We ran RPBE on rhombohedral AgCrSeTe (#160) and found that its density of electronic states g(E) within roughly 0.2 eV on either side of the Fermi level is 0.516 states/eV per atom, its ⟨v$_F$⟩ is 3.261 10⁵ m/s, its spin polarization near the Fermi level is 96.17 % and its largest on-site spin moment is 3.433 Bohr magnetons.
We ran RPBE on tetragonal tantalum sulfide Ta$_2$S$_5$ (#139) and found that its density of electronic states g(E) within roughly 0.2 eV on either side of the Fermi level is 0.432 states/eV per atom.
We ran WC on orthorhombic zirconium niobium silicide ZrNbSi$_2$ (#47) (at a pressure of 5 GPa) and found that its density of electronic states g(E) within roughly 0.2 eV on either side of the Fermi level is 0.554 states/eV per atom.
We ran PBE on tetragonal tantalum vanadium carbide Ta$_2$VC$_3$ (#139) (under biaxial strain of -0.75% in the (001) plane) and found that its density of electronic states g(E) within roughly 0.2 eV on either side of the Fermi level is 0.384 states/eV per atom, its elastic strain energy is 2.940 meV/atom and its mean in-plane stress (negative in compression) is -6.254 GPa.
We ran PBE on orthorhombic AuBi$_4$ intermetallic (#68) (remark: doubtful) and found that its density of electronic states g(E) within roughly 0.2 eV on either side of the Fermi level is 0.375 states/eV per atom.
When trigonal Bi$_2$SbSe$_3$ (#164) is calculated with r2SCAN, the density of electronic states g(E) within roughly 0.2 eV on either side of the Fermi level is 0.550 states/eV per atom.
We ran PBEsol on rhombohedral ordered PdGe$_{0.25}$Si$_{0.75}$ (#146) and found that its density of electronic states g(E) within roughly 0.2 eV on either side of the Fermi level is 0.290 states/eV per atom.
We ran PBEsol on tetragonal Ni$_6$CuAl intermetallic (#123) (applied [001]–[110] shear of +1.8%) and found that its density of electronic states g(E) within roughly 0.2 eV on either side of the Fermi level is 1.085 states/eV per atom, its spin polarization near the Fermi level is -39.18 %, its largest on-site spin moment is 0.417 Bohr magnetons, its elastic strain energy is 1.401 meV/atom and its stress in shear is 2.323 GPa.
When hexagonal Nb$_4$ZrC$_2$N$_3$ (#187) is calculated with PBEsol, the density of electronic states g(E) within roughly 0.2 eV on either side of the Fermi level is 0.537 states/eV per atom.
We ran PBEsol on α-WP$_2$ and found that its density of electronic states g(E) within roughly 0.2 eV on either side of the Fermi level is 0.270 states/eV per atom.
We ran PBEsol on orthorhombic Ta$_3$Al$_5$ intermetallic (#47) and found that its density of electronic states g(E) within roughly 0.2 eV on either side of the Fermi level is 0.500 states/eV per atom.
When rhombohedral InAlNAs (#160) is calculated with PBE (remark: doubtful), the density of electronic states g(E) within roughly 0.2 eV on either side of the Fermi level is 0.264 states/eV per atom and the ⟨v$_F$⟩ is 7.362 10⁵ m/s.